gas-phase dissociative electron attachment e⁻ + HfCl3(NHtBu) → HfCl2(NHtBu)⁻ + Cl
functional: B2GP-PLYP-D3(BJ)//ωB97X-D3(BJ)
remark: not checked against measurements
0 K thermochemical limit for the reaction: 4.46 eV

gas-phase dissociative electron attachment e⁻ + c-C3F6O → C3F5O⁻ (SMILES FC(F)(F)[C]1OC1(F)F) + F, parent molecule: hexafluoropropylene oxide
functional: B2GP-PLYP-D3(BJ)//ωB97X-D3(BJ)
remark: not checked against measurements
0 K thermochemical limit for the reaction: 2.35 eV